Calculated properties

Crystal; Space group; Case; Method; Remark; Result; lab value
(110) In3Ir surface; Pnma; 5.5 Å film; PET-OMAD-S (machine-learned potential); -; E_surf 0.9 J/m^2; -
InGaAl3Sb5; Imm2; (010) surface, 8.8 Å film; DFT-HSE06; -; computed energy band gap 1.2 eV; -
S6Se4Sn5; -; 2D form; EV93; -; valence band maximum below the vacuum level 5.9 eV; -
GeHg2P4Si; I-4; -; BEEF-vdW; -; CBM effective mass 0.05 m₀; -
CaIr4Y; F-43m; Sr on the Y site, 1 in 4; r²SCAN+SOC; -; substitution energy E_sub 1.7 eV; -
Sc8RuPtPd4Zn2; C2/m; -; DFT-PBEsol; -; bulk modulus 118 GPa; -
L21 GaMnRu2; -; -; PET-OMat-S (machine-learned potential); not the ground state; enthalpy of formation -0.2 eV per atom; -
(101) As2Co2Nd surface; I4/mmm; 7.4 Å film; PBEsol+DMFT; 4f levels left out; computed energy band gap 0.0 eV; -
(010) O2V surface; Cmcm; 10.4 Å film; DFT-PBEsol; -; E_surf 2.3 J/m^2; -
Mo3Ta4; R-3m; -; SevenNet-l3i5 (machine-learned potential); -; "elastic stiffness coefficient c44 47.41 GPa; polycrystalline Poisson's ratio ν (Hill average) 0.398; speed of sound (longitudinal, polycrystalline) 4.535 km/s; polycrystalline shear wave velocity 1.864 km/s; elastic Debye temperature θD 243.9 K"; -
Ag3AuZn8Zr4; Imm2; -; DFT-PBEsol; -; "N(E) within ~0.4 eV of EF 0.499 states/eV per atom; mixing enthalpy with respect to Cmcm ZrAuZn2 and Cmcm ZrAgZn2 1.037 meV per atom"; -
CsGaCl3; P-1; (010) surface, 13.3 Å film; DFT-PBEsol; -; E_surf 0.1 J/m^2; -
(101) HfSi3Ta4 surface; I4/mcm; 11.3 Å film; WC; -; N(E) within ~0.2 eV of EF 0.661 states/eV per atom; -
Y4AgAl3; P4/mmm; (110) surface, 7.5 Å film; DFT-PBEsol; -; N(E) within ~0.2 eV of EF 1.087 states/eV per atom; -
Th3P4-type N4Zr3; -; Ru on the Zr site, 1 in 12; DFT-HSE06; doubtful; computed largest gap near EF 0.885 eV; undoped N4Zr3 (cubic (c-N4Zr3), I-43d): band gap = 1.6 eV
CaMg5Se6; C2/m; (010) surface, 5.9 Å film; DFT-HSE06; -; valence band maximum below the vacuum level 5.0 eV; -
Mn4TiW; F-43m; Mg on the Ti site, 1 in 4; DFT-HSE06; -; substitution energy E_sub 1.6 eV; -
K3LaBr6; R-3; -; DFT-PBEsol; -; lowest zone-center optical phonon frequency (negative if imaginary) 39.97 cm⁻¹; -
ScAg2CoF7; Imma; O substituting for F (next to 1 Sc), 1 in 28; r²SCAN+rVV10; not the ground state; "M_tot per cell 13 Bohr magnetons; largest on-site spin moment 2.836 Bohr magnetons"; -
AsIn4P2Sb; Cm; Se on the As site (site 2 of 2), 1 in 4; PET-OMat-S (machine-learned potential); -; substitution energy E_sub -0.5 eV; -
C2CaCoFe; I-4m2; Sr on the Ca site, 1 in 5; DFT-r2SCAN; -; N(E) within ~0.4 eV of EF 0.407 states/eV per atom; -
Cr2W; Fd-3m; neutral missing Cr atom, 24-atom cell; optPBE-vdW; -; N(E) within ~0.4 eV of EF 1.192 states/eV per atom; -
Co4GeSi3; Cm; -; DFT-HSE06; doubtful: it includes the strain energy of another functional's geometry; enthalpy of formation -0.1 eV per atom; -
HgI4SnTl2; C2/m; Mg on the Tl site, 25% Mg; DFT-HSE06; doubtful: the cells may differ in a second way, such as a distortion that only some of them made, so their differences needn't come from the stated change; "computed largest gap near EF 1.570 eV; computed HOMO-LUMO gap 0.875 eV; M_tot per cell 1 Bohr magnetons; largest on-site spin moment 0.308 Bohr magnetons"; -
Cd2Hg5Te7; I-4m2; neutral missing Hg atom (site 3 of 3), 28-atom cell; DFT-r2SCAN; doubtful; "M_tot per cell 0.313 Bohr magnetons; largest on-site spin moment 0.045 Bohr magnetons"; -
Ti6Ga2O; Fm-3m; neutral Ga vacancy, 36-atom cell, from the pure elements; DFT-PBEsol; doubtful; E_form 4.4 eV; -
Hf3ZrS5Te3; P3m1; neutral Te-on-S antisite (site 1 of 5), 48-atom cell; rev-vdW-DF2; -; N(E) within ~0.4 eV of EF 0.229 states/eV per atom; -
(100) AcHO2 surface; P21; 8.5 Å film; DFT-HSE06; -; computed energy band gap 4.2 eV; -
(10-10) Al3AuRh2Zr3 surface; P-62m; 18.8 Å film; r²SCAN+SOC; -; work function Φ 3.9 eV; -
Al4CuIrNi2; Pmm2; -; SevenNet-0 (machine-learned potential); doubtful: it relaxed to a cell whose proportions differ from the given one's by over 8%; "shear modulus (VRH average) 26.99 GPa; VRH Young's modulus 76.52 GPa; polycrystalline Poisson's ratio ν (Hill average) 0.417"; -
Hf4N3Si; P63/mmc; neutral native Si interstitial, 48-atom cell, from the pure elements; PET-OMat-S (machine-learned potential); -; E_form 0.3 eV; -
(010) In2Sc3Se6 surface; C2/m; 11.5 Å film; DFT-PBEsol; -; E_surf 0.8 J/m^2; -